Computed values

According to SevenNet-l3i5 (machine-learned potential), ordered In$_{0.5}$Al$_{0.5}$P$_{0.5}$Sb$_{0.5}$ (R3m) (under biaxial strain of +1% in the (0001) plane) has a lowest zone-center optical phonon frequency (negative if imaginary) of 60.85 cm^-1.

At the PBE level, tetragonal BaTiO3 (P4mm) (-1.2% biaxial strain in the (110) plane) shows a lattice parameter a of 3.973 Å, a lattice parameter c of 4.152 Å, a crystal density of 5.908 g/cm3, a mean distance to the closest neighbouring atom of 2.085 Å, a shortest center-to-vertex distance in the Ba coordination polyhedron of 2.790 Å and a maximum first-shell Ba–neighbour separation r$_{max}$ of 2.955 Å. As measured, unstrained BaTiO3 (P4mm) has a = 3.99 Å and a density of 6.017 g/cm³.

At the LDA level, ordered Sn$_{0.5}$Si$_{0.5}$O$_2$ (C2) (pressurized to 4 GPa) (remark: doubtful) shows a hole effective mass m$_h$* harmonically averaged over directions of 6.383 m_e.

According to PBEsol, ScTiN2 (P4/mmm) (at 10 GPa) (remark: without LO-TO splitting) has an ω$_{max}$(Γ) of 641 cm^-1.

According to PET-OMat-S (machine-learned potential), yttrium dialuminide (Fd-3m) has a Voigt–Reuss–Hill shear modulus of 61.52 GPa, a Young's modulus (Voigt–Reuss–Hill average) of 145.0 GPa, an elastic stiffness constant C$_{11}$ of 163.8 GPa, an elastic stiffness constant C$_{12}$ of 30.89 GPa and an elastic stiffness constant C$_{44}$ of 58.43 GPa. Experiment gives it a C11 of 171 GPa.

According to PBEsol, ordered CdS$_{0.75}$Se$_{0.25}$ (P3m1) has a crystal density of 5.059 g/cm3, a mean distance to the closest neighbouring atom of 2.538 Å, a lattice parameter a of 4.170 Å, a lattice parameter c of 13.62 Å and an average nearest-neighbor distance at the 4-coordinate Cd site of 2.554 Å.

At the r2SCAN level, an atomically thin sheet of Hf$_2$VSe$_6$ shows an E$_{vac}$ − E$_F$ of 5.88 eV.

According to PBEsol, SnGe$_2$N$_4$ (Imma) (under biaxial strain of +2% in the (001) plane) has an atomic volume of 11.3 Å^3/atom.

At the r2SCAN level, ordered Sc$_{0.5}$In$_{0.5}$N (C2/m) (remark: doubtful: it includes the strain energy of another functional's geometry) shows an energy relative to the Cm ordering of -5.560 meV atom⁻¹.

According to PBE, Cd2SSe (P3m1) (+1.5% uniaxial strain along [0001]) has a total energy per atom referenced to zero strain of 1.032 meV atom⁻¹ and a uniaxial tensile stress (negative in compression) of 0.916 GPa.

At the PBE level, calcium metavanadate (C2/m) (remark: doubtful) shows a hole effective mass m$_h$* harmonically averaged over directions of 6.299 m_e.

At the PBE level, Nd$_6$Co$_2$Sn (Immm) shows a lattice parameter a of 9.625 Å, a b-axis lattice constant of 10.09 Å and a lattice parameter c of 10.34 Å.

At the PBE level, VNBr (Cmmm) shows a crystal density of 5.241 g/cm3, a mean distance to the closest neighbouring atom of 2.124 Å, a lattice parameter a of 6.374 Å, a b-axis lattice constant of 9.381 Å, a lattice parameter c of 3.070 Å and an average distance from the V site to its first coordination shell of 1.969 Å.

According to LDA, titanium disulfide (P-3m1) has a density of states N(E) averaged over approximately E$_F$ ± 0.2 eV of 0.208 states/eV per atom, a Fermi velocity averaged over the Fermi surface of 3.584 10⁵ m/s, a Voigt–Reuss–Hill shear modulus of 38.95 GPa, a Young's modulus (Voigt–Reuss–Hill average) of 93.25 GPa, an elastic stiffness constant C$_{11}$ of 158.5 GPa and an elastic stiffness constant C$_{12}$ of 31.67 GPa.

According to HSE06@PBE, ordered Na$_{0.5}$Li$_{0.5}$Ta$_{0.5}$Nb$_{0.5}$O$_3$ (R3) has a computed min. direct gap of 5.111 eV.

At the LDA level, ZrSiO4 (F-43m) (-0.5% biaxial strain in the (110) plane) shows a total energy per atom referenced to zero strain of 0.375 meV atom⁻¹ and a direction-averaged in-plane stress σ$_{ip}$ (positive for tension) of -0.521 GPa.

At the SevenNet-0 (machine-learned potential) level, an atomically thin sheet of TaSnS$_3$Se (+1% equibiaxial in-plane strain) shows a total energy per atom referenced to zero strain of 1.237 meV atom⁻¹ and a mean in-plane stress (σ$_{xx}$ + σ$_{yy}$)/2 (negative in compression) of 0.501 N/m.

According to r2SCAN, an atomically thin sheet of HfSSe has a valence band maximum below the vacuum level of 6.20 eV.

According to PBEsol, ordered In$_{0.5}$Ga$_{0.5}$AlO$_3$ (Pm) has a ΔE$_f$ of -2.22 eV per atom.

At the revPBE+D3(BJ) level, orthorhombic silicon disulfide (pressurized to 4 GPa) shows a hole effective mass m$_h$* harmonically averaged over directions of 1.040 m_e.

According to rev-vdW-DF2, ordered W$_{0.5}$Mo$_{0.5}$S$_{0.5}$Te$_{1.5}$ (P3m1) (under biaxial strain of -2% in the (0001) plane) (remark: without LO-TO splitting) has an ω$_{max}$(Γ) of 400 cm^-1.

According to WC, W$_2$Ir$_3$Co$_3$ (Amm2) has a magnetic moment of 0.12 μB per atom.

According to PBEsol, HfWO$_4$ (Pc) (+2% axial strain in the [001] direction) has a lattice parameter a of 5.001 Å, a b-axis lattice constant of 4.962 Å, a lattice parameter c of 5.402 Å, a crystal density of 10.84 g/cm3, a mean distance to the closest neighbouring atom of 2.039 Å and a shortest center-to-vertex distance in the W coordination polyhedron of 1.974 Å.

According to r2SCAN, HfZr$_2$Fe (P4/mmm) has a computed energy gap of 0.00 eV.